DFT results

Calculations on Na2Ho2B2TeO10 (P2_1/c) (T = 300 K) with r2SCAN yield a frequency below which phonons contribute 50% of κL in 100 nm grains of 64 cm⁻¹ and a frequency below which phonons contribute 90% of κL in 100 nm grains of 199 cm⁻¹.